{"formula": "Ti₃MoSi₄", "sg": "Cmc2₁", "xc": "MACE-MPA-0 (machine-learned potential)", "formation energy from the elements [eV/atom]": -0.7}
{"formula": "NbW₃Se₇Te", "sg": "P3m1", "case": "Ta substituting for W (Ta_W) (site 1 of 3), 1 of 9 replaced", "xc": "r²SCAN+D3(BJ)", "density of states within about 0.4 eV of the Fermi energy [states/eV per atom]": 0.336}
{"formula": "Fe₂Pt₆Ni", "sg": "Fmmm", "xc": "HSEsol", "theoretical bandgap energy [eV]": 0.0}
{"formula": "Au₂Ag₃Zn₆", "case": "(001)-cut slab, ≈10-Å-thick layer with the outermost Au substituted by Hg, indices in the ordered crystal's lattice basis", "xc": "PBEsol", "remark": "doubtful", "density of states within about 0.2 eV of the Fermi energy [states/eV per atom]": 0.351}
{"formula": "CuClI(100)", "sg": "P1̄", "case": "16.2 Å thick film", "xc": "LDA", "remark": "doubtful: it includes the strain energy of another functional's geometry", "surface energy γ [J m-2]": 0.4}
{"formula": "TaRhCu4", "sg": "F-43m", "case": "Pd substituting for Cu, 25% Pd", "xc": "r²SCAN+SOC", "density of states within about 0.4 eV of the Fermi energy [states/eV per atom]": 0.535}
{"formula": "hexagonal gadolinium indate", "case": "F substituting for O (F_O) (site 4 of 4), 1 of 18 replaced", "xc": "HSE06", "remark": "doubtful", "net magnetic moment of the simulation cell (spin only) [μB]": 42, "maximum atom-resolved spin moment [μB]": 6.844}
{"formula": "AlGa4N3As2", "sg": "P1", "xc": "PET-OMat-S+D3(BJ) (machine-learned potential)", "Voigt–Reuss–Hill shear modulus [GPa]": 70.88, "VRH-averaged elastic modulus E [GPa]": 176.1, "maximum zone-centre phonon frequency ω_max of the modelled cell [1/cm]": 644.7, "alloy formation enthalpy from the C2 parent compounds Ga₅N₃As₂ and Al₅N₃As₂ [meV atom⁻¹]": 9.858, "polycrystalline Poisson's ratio ν (Hill average)": 0.242, "H_V (empirical estimate) [GPa]": 10.70}